When Sc2Se2Te (Immm) is calculated with HSE06, the polycrystalline shear wave velocity is 2.546 km s⁻¹ and the Θ_D (elastic) is 280.1 K. We ran MACE-MPA-0 (machine-learned potential) on Cr₂Ir₅Au (I4/mmm) and found that its polycrystalline shear wave velocity is 3.041 km s⁻¹ and its Θ_D (elastic) is 413.2 K. We ran HSE06 on Cs3RbAu2P2 (Pm) and found that its polycrystalline shear wave velocity is 0.972 km s⁻¹ and its Θ_D (elastic) is 99.80 K. When Pt₂P₃N (P2₁) is calculated with PBEsol, the polycrystalline shear wave velocity is 3.304 km s⁻¹ and the Θ_D (elastic) is 454.9 K.